hexagonal LiBaAs [#187] / the study of doping limits (r2SCAN+rVV10, against HSE06's band edges) / E_CBM − E_pin for n-type doping: -0.62 eV / EF − EV at the p-type doping limit: -0.28 eV